[hybrid DFT (HSE06)] PbSi₅ (C2/m): average volume per atom = 22.8 A^3/atom